Computed values

formula  space group  system  method  remark  E_surf [J/m2]
(20-1) monoclinic Ag3SbSe2S2 surface  No. 5  -  r2SCAN+rVV10  perhaps lowered by a distortion  0.43
(001) monoclinic Tl3CdCl5 surface  No. 12  -  r2SCAN+rVV10  -  0.26
(10-11) hexagonal RbNbTe2 surface  No. 194  -  r2SCAN+rVV10  -  0.46
(111) cubic YIrCuIn surface  No. 216  -  r²SCAN  -  1.23
(102) orthorhombic Nb2Fe2GeSi surface  No. 26  -  r²SCAN  -  2.01
(110) cubic Nd3Os4Ge13 surface  No. 223  -  r²SCAN  -  1.20
(213) tetragonal LiCu2SbS4 surface  No. 82  -  r2SCAN+rVV10  may be polar  0.58
(001) orthorhombic Ni4B3 surface  -  nonmagnetic calculation  r²SCAN  -  2.48
(10-1) monoclinic LiCuSi2B12 surface  No. 7  -  r²SCAN  may be polar  2.44
(11-20) hexagonal Be4TeO7 surface  No. 186  -  r²SCAN  may be polar  1.94
(211) Heusler Co2FeSi surface  -  -  r²SCAN  -  2.66
(110) orthorhombic Pa3O surface  No. 71  -  r²SCAN  -  1.46
(11-1) monoclinic Ge2WO2F6 surface  No. 7  -  r2SCAN+rVV10  perhaps lowered by a distortion  0.32
orthorhombic ZrGe2 (zirconium digermanide)  No. 63  (021)-oriented surface  r²SCAN  -  1.11
(130) orthorhombic CaTiN2 surface  No. 36  -  r²SCAN  -  1.21
(001) CoScO3 perovskite surface  -  nonmagnetic calculation  r²SCAN  may be polar  2.26